Computed values

Within HSE06+D3, Cd$_{10}$TiGe$_4$S$_{20}$ in I$\bar{4}$, tetragonal is found to have a formation energy of -0.66 eV per atom.
CdFe16Ge7O32 in P-43m was studied in r2SCAN+U, where its largest atomic moment equals 3.59 μB, its magnetisation equals 0.00 T, its size of the spin polarisation at Fermi level equals 0.00 % and its lead of parallel spins over the best other order equals -10 meV per magnetic atom.